## cubic CaS(100)/monoclinic Ga$_2$Se$_3$(010)
r2SCAN+rVV10 with HSE06 band edges results
valence-band edge of the film above that of the substrate: -1.10 eV
conduction-band edge of the film above that of the substrate: 0.243 eV

## junction between AlSb0.375As0.625 and GaSb0.375As0.625 on a (001) AlSb0.375As0.625 substrate
HSE06 + SOC results
conduction-band edge of the second layer above that of the first layer: -0.374 eV
valence-band edge of the first layer above that of the second layer: -0.482 eV
calculated energy gap of the first layer: 1.56 eV
calculated energy gap of the second layer: 0.704 eV

## hexagonal Be(0001)/pyrite-type PdSb$_2$(111) junction
r2SCAN+rVV10 results
shortest film–substrate distance: 2.28 Å

## hexagonal CdS(10$\bar{1}$0)/tetragonal MgF$_2$(110) junction
r2SCAN+rVV10 results
interfacial work of separation: 0.871 J/m²
shortest film–substrate distance: 2.29 Å
interfacial dipole: -0.382 eV

## VTe5 (Cmcm)
r2SCAN+rVV10 results
enthalpy of formation: -0.20 eV/atom

## orthorhombic Rb$_2$PtS$_2$(001)/orthorhombic Y$_3$GaO$_6$(110)
r2SCAN+rVV10 with HSE06 band edges results
valence-band edge of the film above that of the substrate: 2.38 eV
conduction-band edge of the film above that of the substrate: -0.644 eV

## orthorhombic LaFeO$_3$(100)/cubic CeO$_2$(110)
r2SCAN+rVV10 with HSE06 band edges results
valence-band edge of the film above that of the substrate: 0.411 eV
conduction-band edge of the film above that of the substrate: 0.592 eV

## fcc Ag(100)/hexagonal AlN(10$\bar{1}$0) junction
r2SCAN+rVV10 results
shortest film–substrate distance: 2.26 Å
interfacial dipole: -0.0707 eV